Computed values

Q: What does ωB97M-V/C-PCM//B3LYP-D4 with no outer waters give for the 2-electron reduction of aqueous [SnCl3(OH)2(H2O)]⁻ to [SnCl3]⁻ with uptake of 2 H⁺ and loss of 3 H2O (remark: the same calculation in ωB97M-V/SMD missed its lab check)?
A: The standard electrode potential relative to the standard hydrogen electrode (SHE) is 0.48 V.

Q: What does RPA@PBEsol//r²SCAN+rVV10 give for InMe3 adsorbed on hydroxylated monoclinic HfO2(-111), with 2.3 terminal OH and 2.3 bridging OH per nm² (non-dissociative adsorption, θ = 0.76 nm⁻²) (remark: not checked against measurements)?
A: The energy of adsorption, negative when adsorption is favorable is -1.10 eV.

Task: estimate the r²SCAN+rVV10 result for a shorted FeCAP made of (111)-oriented Pca21 Hf0.5Zr0.5O2 and Ru(0001) electrodes (6 cation planes thick, ordered alloy, hcp Ru strained to fit the film, abrupt single-domain model, polarization counted from cubic fluorite, with 1/2 O removed for each outermost cation at its top interface, polarized away from the top interface, at the interface that the polarization points away from) (remark: not checked against measurements).
Answer: interlayer spacing between the last cation layer of the film and the first electrode layer 2.58 Å, out-of-plane buckling of the electrode's atomic layer adjacent to the film 0.17 Å, total Bader charge in the interface-side half of the electrode slab -2.28 e/nm², mean Bader charge q_Bader of the film's outermost O -1.27 e and Δz_max of the film's O beyond its outermost cations 0.54 Å

Task: estimate the PBEsol on r²SCAN geometries result for the model's only Mo atom bonded to ten Mo and one Hf in the electrode in a stack of monoclinic HfO2(010) between Mo(110) electrodes (remark: atoms' shifts narrowly missed their lab check; one small model of the interface).
Answer: Mo 3d initial-state BE shift from the mean line within the electrode -0.20 eV

Task: estimate the PBEsol ΔSCF on r²SCAN geometries result for a C–H defect pair (C_Si–H_i) in alpha-quartz silicon(IV) oxide (P3_221) (charge -1, atom: O with 1 C at 1.41 Å and 1 Si at 1.63 Å, 1.4 Å from the defect) (remark: such values missed their lab check).
Answer: O 1s core-electron binding energy shift (ΔCEBE) relative to the pristine lattice -0.75 eV

Task: estimate the harmonic transition-state theory on rev-vdW-DF2 result for dissociation of adsorbed CH2CNH into CH2CN* and H* on Si-terminated TaSi2(10-12) (remark: this method missed its lab check on barriers).
Answer: base-10 logarithm of the forward reaction rate constant in s⁻¹ at 200 °C 2.1, base-10 logarithm of the forward reaction rate constant in s⁻¹ at 300 °C 4.1, base-10 logarithm of the forward reaction rate constant in s⁻¹ at 400 °C 5.5, lg(k_rev/s⁻¹) at 300 °C, site-normalised, unit coverages 4.5 and log10 of the probability of reaction per surface impingement from the gas at 300 °C 0.0

Task: estimate the a collision-limit estimate on CCSD(T)//PBE0-D3(BJ) with Lindemann falloff result for the gas-phase reaction C2H6 → C2H5 + H (remark: not checked against measurements).
Answer: log10 of an upper bound on the rate constant in s⁻¹ at 300 °C, in 100 Pa of N2 -20.9

Q: What does PBEsol give for Sr-doped rocksalt ZnO with 16.7% of the cation sites substituted (zero pressure, one Zn40Sr8O48 SQS) (remark: not checked against measurements)?
A: The cell length a is 4.482 Å.

Q: What does harmonic transition-state theory on rev-vdW-DF2 give for dissociation of adsorbed AlH2Cl into AlHCl* and H* on Al-terminated RuAl(100) (remark: this method missed its lab check on barriers)?
A: The base-10 logarithm of the forward reaction rate constant in s⁻¹ at 200 °C is 3.6, the base-10 logarithm of the forward reaction rate constant in s⁻¹ at 300 °C is 5.3, the base-10 logarithm of the forward reaction rate constant in s⁻¹ at 400 °C is 6.5, the lg(k_rev/s⁻¹) at 300 °C, site-normalised, unit coverages is 9.5 and the log10 of the probability of reaction per surface impingement from the gas at 300 °C is 0.0.

Task: estimate the PBEsol result for anatase-type TiO2 containing 2 interstitial H and 1 Ti-site Sr for every 8 formula units (lowest-energy configuration found, zero stress, space group P2) (remark: not checked against measurements).
Answer: lowest optical phonon frequency at q = 0 (26-atom cell, no non-analytic correction) 57 cm^-1 and max. optical phonon freq. at Γ (26-atom cell, no NAC) 3311 cm^-1

Task: estimate the ωB97M-V//ωB97X-D3(BJ) result for PbOCl2⁺(g) → PbOCl⁺(g, rearranged) + Cl(g) (remark: not checked against measurements).
Answer: dissociation energy (T = 0 K) 0.06 eV

Task: estimate the HSE06 result for interstitial Ga in InGaZnO4 (P2/m) (with its cations ordered, net spin 1 μB at charge +2 and 0 μB at charge +1, in a metastable form at charge +1) (remark: one charge is never the lowest (negative U); the same atoms are lower as another defect; from an extrapolated curve; such values missed their lab check).
Answer: E_rel (q = +1, from the q = +2 geometry) 0.61 eV and Huang–Rhys S of the final charge state +1 after a vertical transition at the geometry of charge state +2 13